Computed values

amorphous SiO2 with 4.1 OH per nm², tetrakis(dimethylamido)hafnium adsorbed on a full inhibitor layer of butylphosphonic acid (bound by BuPO3H2 + OH* → PC4H10O3* + H2O; 3.4 per nm²), 1.45 nm² cell, gas at 10 Pa
functional: transition-state theory on ωB97M-V//r2SCAN+rVV10
remark: not checked against measurements; one patch of a glass that a learned potential made; the slab has a lower form; with estimated vibrations
log10 of the equilibrium fractional coverage by the intact molecule, ignoring reactions (250 °C): -8.5